Relaxed structures from a DFT study of interstitial C at the perfect 60° dislocation in C (Fd-3m)

They can include metastable forms and reference structures, such as a clean host or a free molecule. Learned potentials proposed many of the starting structures, and made any amorphous part.

The defect in the dipole's cell (C577, charge +1, net moment 1 μB), relaxed in r2SCAN:
577
Lattice="12.0139 -12.4428 -0.6618 14.2418 12.4428 0.4701 0 0 10.0687" pbc="T T T"
C 15.711 -0.242 -0.079
C 17.092 0.311 -0.051
C 12.98 -10.641 0.03
C 14.508 -10.135 0.046
C 10.18 -2.404 0.027
C 14.5 -2.341 0.017
C 11.557 -1.85 -0.013
C 15.932 -1.794 0.022
C 10.151 -10.097 0.065
C 10.25 -8.559 0.101
C 14.613 -8.584 0.078
C 16.132 -8.09 0.11
C 11.709 -8.049 0.083
C 11.744 -6.506 0.092
C 16.15 -6.507 0.117
C 8.883 -6.014 0.146
C 13.196 -5.985 0.082
C 8.872 -4.511 0.129
C 13.164 -4.431 0.064
C 17.613 -4.376 0.147
C 10.269 -3.952 0.079
C 14.606 -3.9 0.064
C 7.424 -2.124 0.139
C 7.447 -6.498 0.217
C 17.642 -5.981 0.159
C 19.128 -3.813 0.212
C 19.024 -2.237 0.201
C 7.207 -0.684 0.195
C 6.019 -4.049 0.322
C 4.585 -4.476 0.387
C 6.043 -2.591 0.357
C 20.92 -1.661 0.365
C 25.512 -0.26 0.443
C 3.333 -1.867 0.521
C 21.304 -0.116 0.476
C 22.753 0.318 0.479
C 3.573 -0.315 0.633
C 0.767 0.256 0.643
C 22.937 1.865 0.555
C 5.084 0.116 0.695
C 20.22 2.556 0.7
C 20.233 4.025 0.729
C 21.67 4.456 0.668
C 5.44 1.658 0.756
C 18.806 6.479 0.83
C 7.201 2.146 0.905
C 18.857 2.061 0.87
C 7.139 3.771 0.885
C 8.642 4.351 0.932
C 17.385 4.491 0.896
C 8.617 5.96 0.919
C 17.374 5.997 0.894
C 10.332 1.779 1.038
C 14.697 1.841 1.048
C 11.759 2.334 1.036
C 16.073 2.387 0.994
C 11.651 3.892 0.995
C 15.986 3.939 0.952
C 13.092 4.426 0.989
C 13.062 5.979 0.979
C 10.11 6.493 0.958
C 14.514 6.502 0.965
C 14.552 8.045 0.982
C 10.133 8.075 0.972
C 11.652 8.574 1
C 16.011 8.554 0.963
C 11.77 10.126 1.04
C 16.116 10.096 1.007
C 9.235 -0.342 1.142
C 10.588 0.221 1.126
C 14.914 0.279 1.148
C 19.145 0.558 1.074
C 13.293 10.636 1.051
C 13.719 -1.826 1.249
C 13.519 -0.265 1.166
C 10.814 -10.626 1.305
C 12.302 -10.115 1.301
C 12.41 -8.569 1.332
C 13.898 -8.058 1.337
C 13.927 -6.502 1.345
C 10.999 -4.454 1.339
C 15.367 -4.414 1.344
C 12.416 -3.919 1.314
C 12.313 -2.364 1.265
C 16.727 -2.301 1.334
C 9.449 -1.922 1.282
C 17.851 -0.15 1.299
C 9.561 -8.034 1.38
C 9.593 -6.516 1.391
C 18.394 -6.51 1.444
C 11.025 -5.993 1.357
C 15.403 -5.985 1.361
C 8.167 -4.054 1.415
C 16.834 -3.869 1.371
C 8.132 -2.586 1.357
C 18.205 -1.71 1.382
C 6.73 -6.008 1.516
C 6.738 -4.532 1.529
C 19.884 -4.337 1.494
C 21.419 -3.832 1.564
C 21.521 -2.258 1.615
C 3.893 -3.945 1.684
C 3.963 -2.427 1.737
C 5.366 -2.015 1.7
C 23.115 -1.777 1.653
C 23.365 -0.23 1.72
C 24.862 0.269 1.725
C 20.593 0.524 1.694
C 7.133 -0.626 1.897
C 5.665 -0.499 1.935
C 1.424 -0.273 1.892
C 2.945 0.226 1.914
C 20.875 2.009 1.889
C 22.293 2.418 1.85
C 22.363 3.934 1.892
C 3.176 1.767 1.964
C 4.771 2.237 2.012
C 4.85 3.812 2.043
C 19.522 4.507 2.035
C 18.107 4.002 2.13
C 6.381 4.306 2.112
C 19.525 5.987 2.051
C 8.037 1.679 2.225
C 18.151 2.495 2.164
C 9.419 3.849 2.218
C 13.838 3.912 2.25
C 10.886 4.401 2.238
C 15.256 4.447 2.217
C 10.853 5.973 2.227
C 15.232 5.987 2.209
C 7.869 6.486 2.156
C 12.329 6.495 2.238
C 16.665 6.504 2.174
C 16.698 8.025 2.195
C 8.342 0.147 2.3
C 12.535 1.817 2.317
C 16.814 1.898 2.265
C 9.517 2.28 2.256
C 13.939 2.356 2.293
C 12.364 8.05 2.254
C 13.852 8.565 2.254
C 13.967 10.112 2.295
C 15.456 10.624 2.292
C 11.35 -0.29 2.418
C 12.74 0.255 2.399
C 17.061 0.34 2.444
C 12.978 -10.64 2.548
C 10.181 -2.406 2.549
C 14.493 -2.342 2.537
C 11.557 -1.852 2.509
C 15.92 -1.792 2.542
C 15.687 -0.233 2.451
C 10.146 -10.1 2.585
C 14.505 -10.134 2.564
C 10.247 -8.56 2.619
C 14.612 -8.583 2.596
C 16.132 -8.089 2.628
C 11.708 -8.05 2.602
C 11.743 -6.507 2.61
C 16.149 -6.507 2.634
C 13.195 -5.986 2.6
C 13.162 -4.432 2.583
C 10.27 -3.953 2.602
C 14.602 -3.901 2.583
C 7.387 -2.045 2.569
C 7.45 -6.499 2.738
C 8.885 -6.016 2.673
C 17.642 -5.978 2.676
C 8.874 -4.518 2.658
C 17.614 -4.37 2.661
C 19.119 -3.794 2.713
C 19.053 -2.173 2.694
C 6.022 -4.029 2.834
C 4.588 -4.467 2.902
C 6.042 -2.554 2.859
C 20.812 -1.669 2.856
C 21.124 -0.124 2.941
C 3.341 -1.868 3.044
C 25.512 -0.259 2.966
C 22.684 0.316 2.979
C 22.924 1.862 3.074
C 3.599 -0.321 3.166
C 5.185 0.117 3.233
C 0.763 0.256 3.163
C 20.224 2.562 3.219
C 20.239 4.025 3.249
C 21.672 4.458 3.188
C 5.474 1.659 3.278
C 18.81 6.485 3.347
C 18.871 2.043 3.398
C 7.196 2.14 3.423
C 7.141 3.771 3.406
C 17.388 4.49 3.412
C 8.616 5.959 3.437
C 17.377 5.999 3.408
C 16.072 2.403 3.508
C 11.647 3.891 3.51
C 15.985 3.948 3.466
C 8.642 4.35 3.45
C 13.088 4.426 3.503
C 13.06 5.98 3.493
C 10.108 6.492 3.476
C 14.511 6.506 3.477
C 14.551 8.047 3.496
C 10.13 8.075 3.49
C 11.65 8.574 3.518
C 16.012 8.556 3.478
C 16.119 10.097 3.527
C 10.541 0.22 3.632
C 10.32 1.776 3.552
C 14.694 1.847 3.563
C 11.751 2.33 3.55
C 11.766 10.125 3.561
C 13.291 10.636 3.571
C 9.147 -0.363 3.651
C 13.514 -0.262 3.684
C 17.887 -0.14 3.732
C 14.9 0.284 3.664
C 19.094 0.641 3.748
C 10.808 -10.628 3.823
C 12.299 -10.116 3.819
C 12.417 -3.919 3.833
C 12.313 -2.364 3.784
C 16.734 -2.291 3.844
C 9.43 -1.907 3.791
C 13.716 -1.824 3.767
C 12.409 -8.569 3.85
C 13.897 -8.058 3.855
C 9.559 -8.039 3.9
C 9.593 -6.522 3.91
C 13.927 -6.502 3.863
C 11.025 -5.995 3.876
C 15.404 -5.984 3.878
C 11 -4.456 3.857
C 15.368 -4.411 3.862
C 8.149 -4.015 3.918
C 16.836 -3.861 3.886
C 8.096 -2.501 3.859
C 18.216 -1.687 3.872
C 18.393 -6.507 3.96
C 6.731 -6.002 4.031
C 6.734 -4.522 4.042
C 19.877 -4.324 4.004
C 21.408 -3.824 4.076
C 21.487 -2.249 4.119
C 3.901 -3.938 4.202
C 5.411 -2.006 4.226
C 23.087 -1.774 4.162
C 23.317 -0.232 4.223
C 24.843 0.27 4.235
C 20.515 0.517 4.213
C 3.984 -2.419 4.259
C 1.42 -0.273 4.404
C 2.936 0.225 4.423
C 20.86 2.002 4.408
C 22.281 2.413 4.37
C 22.359 3.93 4.411
C 5.761 -0.533 4.513
C 3.174 1.768 4.476
C 4.772 2.241 4.525
C 4.85 3.814 4.559
C 6.381 4.309 4.629
C 19.522 4.511 4.553
C 19.527 5.991 4.569
C 18.145 2.507 4.699
C 9.416 3.845 4.736
C 18.104 4.013 4.654
C 15.245 4.471 4.723
C 10.852 5.973 4.744
C 15.227 6 4.719
C 7.865 6.491 4.67
C 16.663 6.519 4.684
C 16.7 8.034 4.709
C 8.036 1.656 4.754
C 12.528 1.821 4.828
C 16.807 1.917 4.761
C 9.516 2.273 4.774
C 13.927 2.364 4.802
C 13.831 3.921 4.762
C 10.884 4.4 4.755
C 12.328 6.495 4.755
C 12.362 8.05 4.77
C 13.85 8.564 4.772
C 13.964 10.111 4.812
C 15.452 10.623 4.808
C 11.346 -0.29 4.929
C 8.395 0.105 4.889
C 12.735 0.26 4.908
C 17.058 0.344 4.896
C 11.556 -1.85 5.023
C 15.685 -0.225 4.953
C 12.978 -10.641 5.065
C 10.14 -10.104 5.102
C 14.507 -10.135 5.081
C 10.244 -8.563 5.137
C 14.613 -8.584 5.113
C 11.706 -8.051 5.119
C 16.132 -8.089 5.145
C 11.742 -6.507 5.127
C 13.195 -5.985 5.118
C 13.163 -4.43 5.1
C 10.269 -3.951 5.115
C 14.604 -3.898 5.1
C 10.18 -2.404 5.063
C 14.496 -2.338 5.053
C 15.922 -1.785 5.055
C 16.15 -6.505 5.152
C 8.882 -6.014 5.182
C 17.642 -5.976 5.193
C 8.872 -4.511 5.165
C 17.614 -4.364 5.177
C 19.115 -3.786 5.227
C 19.05 -2.157 5.208
C 7.425 -2.123 5.174
C 7.208 -0.683 5.23
C 7.447 -6.498 5.253
C 4.587 -4.471 5.421
C 6.02 -4.045 5.357
C 6.044 -2.589 5.391
C 20.792 -1.67 5.373
C 25.501 -0.26 5.478
C 21.091 -0.129 5.456
C 22.658 0.311 5.492
C 3.334 -1.867 5.555
C 22.915 1.857 5.59
C 3.574 -0.315 5.667
C 5.085 0.116 5.73
C 0.763 0.256 5.678
C 20.206 2.548 5.746
C 21.667 4.455 5.705
C 5.441 1.658 5.79
C 20.232 4.021 5.768
C 7.201 2.146 5.939
C 7.139 3.772 5.92
C 17.371 4.535 5.913
C 17.368 6.022 5.917
C 18.807 6.489 5.863
C 18.838 2.071 5.976
C 16.031 2.469 5.98
C 11.649 3.894 6.028
C 15.965 3.986 5.96
C 8.642 4.351 5.966
C 13.088 4.43 6.021
C 8.615 5.962 5.952
C 13.06 5.982 6.011
C 10.107 6.495 5.991
C 14.511 6.506 5.996
C 14.551 8.047 6.015
C 10.127 8.079 6.004
C 11.647 8.576 6.033
C 16.011 8.556 5.995
C 16.117 10.096 6.041
C 17.828 -0.134 6.148
C 10.331 1.78 6.073
C 14.679 1.868 6.066
C 11.755 2.336 6.069
C 11.755 10.128 6.072
C 13.285 10.636 6.085
C 9.235 -0.342 6.178
C 13.518 -0.254 6.203
C 10.588 0.223 6.161
C 14.906 0.303 6.176
C 10.806 -10.629 6.337
C 12.299 -10.116 6.335
C 12.418 -3.915 6.35
C 12.317 -2.359 6.303
C 9.449 -1.921 6.318
C 13.724 -1.815 6.285
C 12.409 -8.569 6.367
C 13.898 -8.057 6.372
C 9.555 -8.039 6.416
C 9.59 -6.519 6.426
C 13.928 -6.5 6.38
C 11.024 -5.994 6.393
C 15.405 -5.982 6.395
C 10.999 -4.453 6.375
C 15.371 -4.408 6.379
C 16.836 -3.858 6.404
C 8.132 -2.585 6.392
C 16.736 -2.285 6.36
C 18.184 -1.676 6.379
C 18.394 -6.507 6.477
C 19.879 -4.326 6.518
C 8.168 -4.052 6.45
C 6.73 -6.004 6.551
C 6.739 -4.529 6.565
C 21.409 -3.825 6.593
C 21.488 -2.251 6.635
C 19.024 0.631 6.59
C 3.893 -3.942 6.719
C 5.367 -2.014 6.735
C 23.085 -1.775 6.677
C 23.312 -0.234 6.735
C 24.84 0.269 6.748
C 20.525 0.493 6.732
C 3.963 -2.426 6.772
C 7.133 -0.625 6.932
C 1.423 -0.274 6.924
C 2.945 0.225 6.947
C 20.857 1.984 6.921
C 22.277 2.407 6.887
C 22.354 3.925 6.928
C 5.665 -0.499 6.969
C 3.176 1.767 6.998
C 4.771 2.237 7.046
C 4.851 3.812 7.077
C 6.381 4.307 7.146
C 19.516 4.522 7.068
C 19.529 5.997 7.087
C 16.745 2.035 7.189
C 18.086 2.657 7.161
C 18.08 4.091 7.153
C 15.247 4.463 7.249
C 15.228 5.996 7.245
C 7.866 6.491 7.185
C 16.66 6.517 7.208
C 16.696 8.031 7.23
C 8.343 0.148 7.335
C 17.008 0.558 7.263
C 8.037 1.679 7.26
C 9.518 2.282 7.291
C 13.932 2.367 7.325
C 9.419 3.85 7.253
C 13.833 3.92 7.284
C 10.885 4.403 7.272
C 10.853 5.975 7.261
C 12.329 6.496 7.272
C 12.362 8.051 7.286
C 13.851 8.565 7.288
C 13.965 10.111 7.327
C 15.455 10.622 7.325
C 12.742 0.261 7.435
C 12.533 1.822 7.351
C 11.559 -1.85 7.545
C 11.352 -0.288 7.454
C 15.721 -0.174 7.495
C 12.978 -10.641 7.58
C 10.142 -10.103 7.617
C 14.505 -10.134 7.597
C 14.613 -8.583 7.629
C 11.708 -8.05 7.635
C 11.744 -6.505 7.644
C 13.198 -5.982 7.634
C 13.167 -4.424 7.617
C 10.27 -3.954 7.637
C 14.613 -3.888 7.617
C 10.182 -2.406 7.584
C 14.513 -2.318 7.574
C 7.387 -2.045 7.604
C 15.959 -1.753 7.579
C 10.245 -8.562 7.652
C 16.133 -8.088 7.662
C 16.151 -6.505 7.668
C 8.88 -6.023 7.707
C 17.644 -5.976 7.709
C 8.872 -4.521 7.692
C 17.617 -4.366 7.692
C 19.123 -3.793 7.741
C 19.076 -2.176 7.737
C 7.441 -6.509 7.771
C 4.588 -4.464 7.938
C 6.022 -4.027 7.869
C 6.042 -2.553 7.894
C 20.809 -1.677 7.899
C 25.507 -0.26 7.989
C 21.108 -0.137 7.983
C 22.675 0.31 8.013
C 18.356 0.674 7.964
C 3.341 -1.868 8.079
C 22.917 1.857 8.105
C 3.598 -0.322 8.2
C 0.761 0.255 8.191
C 20.163 2.487 8.239
C 21.655 4.438 8.22
C 5.185 0.117 8.267
C 5.474 1.659 8.312
C 20.212 3.992 8.28
C 18.723 2.077 8.373
C 7.142 3.771 8.439
C 17.375 4.524 8.45
C 18.808 6.491 8.383
C 7.197 2.14 8.457
C 16.058 2.418 8.528
C 11.649 3.892 8.547
C 15.979 3.96 8.505
C 8.642 4.351 8.484
C 13.089 4.427 8.541
C 8.616 5.962 8.469
C 13.06 5.98 8.53
C 17.369 6.017 8.45
C 10.108 6.495 8.509
C 14.512 6.504 8.517
C 14.551 8.046 8.534
C 10.13 8.078 8.521
C 11.65 8.575 8.549
C 16.012 8.555 8.516
C 10.322 1.776 8.588
C 14.692 1.857 8.599
C 11.754 2.331 8.587
C 11.763 10.127 8.586
C 16.119 10.096 8.562
C 13.289 10.636 8.598
C 9.147 -0.363 8.686
C 13.528 -0.256 8.72
C 10.542 0.221 8.667
C 14.919 0.298 8.703
C 12.318 -2.36 8.817
C 9.43 -1.908 8.825
C 13.725 -1.818 8.801
C 10.813 -10.626 8.853
C 12.302 -10.115 8.851
C 12.41 -8.568 8.883
C 13.898 -8.057 8.888
C 9.558 -8.041 8.932
C 9.591 -6.524 8.943
C 13.929 -6.5 8.896
C 11.025 -5.995 8.909
C 15.406 -5.982 8.911
C 11.001 -4.455 8.891
C 15.373 -4.408 8.895
C 12.42 -3.917 8.866
C 16.843 -3.861 8.92
C 8.096 -2.502 8.893
C 16.753 -2.284 8.882
C 18.394 -6.507 8.994
C 19.884 -4.328 9.041
C 8.148 -4.017 8.952
C 18.274 -1.767 8.962
C 6.728 -6.006 9.063
C 6.733 -4.524 9.076
C 21.418 -3.827 9.115
C 18.236 -0.257 9.085
C 3.9 -3.939 9.238
C 21.518 -2.254 9.157
C 23.11 -1.776 9.192
C 3.983 -2.419 9.294
C 5.41 -2.006 9.26
C 23.35 -0.232 9.251
C 24.856 0.269 9.261
C 20.658 0.469 9.325
C 1.419 -0.273 9.435
C 20.847 1.999 9.448
C 22.278 2.407 9.4
C 22.354 3.926 9.444
C 5.76 -0.533 9.548
C 2.935 0.225 9.456
C 3.174 1.768 9.509
C 4.772 2.241 9.559
C 4.85 3.814 9.593
C 19.516 4.502 9.582
C 19.524 5.986 9.6
C 18.13 2.51 9.703
C 18.094 4.014 9.681
C 6.382 4.309 9.663
C 7.868 6.491 9.704
C 16.663 6.514 9.73
C 19.372 0.17 9.799
C 8.036 1.656 9.788
C 16.814 1.887 9.805
C 9.517 2.273 9.809
C 13.939 2.361 9.846
C 9.417 3.845 9.77
C 13.836 3.915 9.804
C 10.886 4.4 9.79
C 15.253 4.452 9.773
C 10.853 5.973 9.778
C 15.231 5.991 9.765
C 12.329 6.494 9.79
C 16.7 8.032 9.75
C 12.364 8.05 9.804
C 13.851 8.564 9.806
C 13.965 10.111 9.844
C 15.452 10.622 9.842
C 8.395 0.104 9.923
C 12.741 0.258 9.943
C 12.535 1.819 9.868
C 11.349 -0.29 9.962
